First-principles data

[DFT-r2SCAN] Hf₆MnSi₂ (P6̄2m): local magnetic moment on Mn = 2.47 μ_B
[r²SCAN shifted to the HSE06 gap] PaRhSbH (P3m1): long-wavelength limit of the optical refractive index n_∞ = 5.37, optical dielectric constant = 28.8, refractive index at 589 nm = 4.32, birefringence in the long-wavelength limit = 0.421, birefringence at 589 nm = 1.071, direct absorption onset at α = 1 μm⁻¹ = 0.82 eV